Calculated properties

## Ga3P2As (space group P3m1), on the lattice of Al3P2As
GW (G0W0 from PBE) results
calculated E_gap: 1.77 eV

## Mo2V2S5Se3 (space group P3m1), +1.6% uniaxial strain along [1-100], other dimensions held
PBE+D3(BJ) results
calculated E_gap: 0.00 eV

## monoclinic ordered Sn0.5Si0.5O2 (space group No. 4), at 5 GPa
GLLB-SC results
calculated E_gap: 4.74 eV

## tetragonal MgTaNbO6 (space group No. 113), -1.2% biaxial strain in the (001) plane
GGA-PBEsol results
calculated E_gap: 2.47 eV